Computed values

When As on N's site next to Zn on Ga's site in wurtzite GaN in P63mc (charge 0, spin 1/2, about Cs symmetry, nucleus: Ga with 4 N at 1.93 to 1.95 Å, 5.0 Å from the atom with the most spin, mean of 2 alike) is calculated with PBEsol on HSE06 geometries (remark: the isotropic part lacks core polarization), the isotropic hf interaction constant a of ⁶⁹Ga is 14.3 MHz and the ⁶⁹Ga anisotropic hyperfine parameter b (A∥ = a + 2b) is 2.27 MHz.